Mo4Se7S, sheet, +1% biaxial strain in its plane | GFN1-xTB (tight binding) | hole mass (harmonic mean over directions) 1.782 m_e | energy relative to the unstrained cell 1.907 meV/atom | mean in-plane stress, positive in tension 0.933 N/m
ScAlO3 (C2/m), -2.25% biaxial strain in the (001) plane | DFT (PBEsol) | hole mass (harmonic mean over directions) 1.957 m_e